First-principles data

| Compound | System | Method | Remark | Result |
|---|---|---|---|---|
| amorphous InGaZnO4 quenched at 270 K/ps | nearest metal to an H on metal at an O vacancy holding one H (charge +1) | LAK ΔSCF on r2SCAN geometries | not checked against measurements; a learned potential made the glass; some sites include a lasting rearrangement of the glass | 1σ of the Ga 2p CLS (N = 14 sites with Ga as that atom) 0.41 eV; 1σ of the Zn 2p CLS (N = 8 sites with Zn as that atom) 0.38 eV |
| amorphous In-Ga-Zn-O (In:Ga:Zn = 1:1:2) | metal atom (of those within 4 Å) whose 1s level changes most at interstitial H (charge +1) | LAK ΔSCF on r2SCAN geometries | not checked against measurements; a learned potential made the glass | 1σ of the Ga 2p CLS (N = 7 sites with Ga as that atom) 0.19 eV |
| amorphous In-Ga-Zn oxide (In:Ga:Zn = 1:4:1) | metal atom (of those within 4 Å) whose 1s level changes most at interstitial H (charge +1) | HSE06 ΔSCF on r2SCAN geometries | not checked against measurements; a learned potential made the glass; some sites include a lasting rearrangement of the glass | 1σ of the Ga 2p CLS (N = 7 sites with Ga as that atom) 0.20 eV |
| a-InGaO (In:Ga = 3:1) | metal atom (of those within 4 Å) whose 1s level changes most at an O vacancy (charge +2) | LAK ΔSCF on r2SCAN geometries | not checked against measurements; a learned potential made the glass; some sites include a lasting rearrangement of the glass | 1σ of the Ga 2p CLS (N = 4 sites with Ga as that atom) 0.48 eV; 1σ of the In 3d CLS (N = 12 sites with In as that atom) 0.28 eV |
| amorphous In-Ga-Zn-O (In:Ga:Zn = 2:2:1) | nearest metal to an H on metal at interstitial H (charge -1) | HSE06 ΔSCF on r2SCAN geometries | not checked against measurements; a learned potential made the glass; some sites include a lasting rearrangement of the glass; most sites probably have a lower form | 1σ of the Ga 2p CLS (N = 10 sites with Ga as that atom) 0.27 eV; 1σ of the Zn 2p CLS (N = 7 sites with Zn as that atom) 0.40 eV |
| amorphous In-Ga-Zn-O (In:Ga:Zn = 1:3:6) | metal with a share of the trapped electrons at an O vacancy holding one H (charge -1; with two electrons trapped on metals) | r2SCAN ΔSCF | not checked against measurements; a learned potential made the glass; some sites may ionize in a larger cell; some sites aren't minima in HSE06; some sites include a lasting rearrangement of the glass; most sites are probably less stable than at charge +1 | 1σ of the Ga 2p CLS (N = 7 sites with Ga as that atom) 0.20 eV |
| amorphous In-Ga-Zn oxide (In:Ga:Zn = 1:3:2) | nearest metal to an H on metal at interstitial H (charge -1) | LAK ΔSCF on r2SCAN geometries | not checked against measurements; a learned potential made the glass; some sites include a lasting rearrangement of the glass; most sites probably have a lower form | 1σ of the Ga 2p CLS (N = 6 sites with Ga as that atom) 0.29 eV; 1σ of the In 3d CLS (N = 4 sites with In as that atom) 0.37 eV |
| a-GaZnO (Ga:Zn = 5:1) | metal with a share of the trapped electrons at interstitial H (charge -1; with two electrons trapped on metals) | LAK ΔSCF on r2SCAN geometries | not checked against measurements; a learned potential made the glass; some sites may ionize in a larger cell; some sites include a lasting rearrangement of the glass; most sites are probably less stable than at charge +1 | 1σ of the Ga 2p CLS (N = 12 sites with Ga as that atom) 0.33 eV |
| amorphous In-Ga-Zn-O (In:Ga:Zn = 5:1:6) | nearest metal to an H on metal at an O vacancy holding one H (charge +1) | LAK ΔSCF on r2SCAN geometries | not checked against measurements; a learned potential made the glass | 1σ of the Ga 2p CLS (N = 4 sites with Ga as that atom) 0.19 eV; 1σ of the In 3d CLS (N = 4 sites with In as that atom) 0.11 eV |
| a-InGaO (In:Ga = 1:2) | nearest metal to an H on metal at an O vacancy holding one H (charge -1; with two electrons trapped on metals) | LAK ΔSCF on r2SCAN geometries | not checked against measurements; a learned potential made the glass; some sites may ionize in a larger cell; most sites are probably less stable than at charge +1 | 1σ of the Ga 2p CLS (N = 4 sites with Ga as that atom) 0.34 eV |
| Ga2O3 in the amorphous phase | nearest metal to an H on metal at an O vacancy holding one H (charge +1) | LAK ΔSCF on r2SCAN geometries | not checked against measurements; a learned potential made the glass; some sites include a lasting rearrangement of the glass | 1σ of the Ga 2p CLS (N = 12 sites with Ga as that atom) 0.26 eV |